Simulation summary

CrAg$_2$Si (P4/nmm) was studied in r²SCAN (remark: the magnetic order is undecided), where its max. atomic moment equals 2.22 Bohr magnetons, its magnetization equals 0.04 T, its absolute spin polarisation at the Fermi level equals 0.00 % and its energy by which FM order is favored over the best competing order equals 0.0 meV per magnetic atom.
Fe4Al4Ge (P4/m) was studied in r²SCAN, where its max. atomic moment equals 2.16 Bohr magnetons, its magnetization equals 0.00 T, its absolute spin polarisation at the Fermi level equals 0.00 % and its energy by which FM order is favored over the best competing order equals -89 meV per magnetic atom.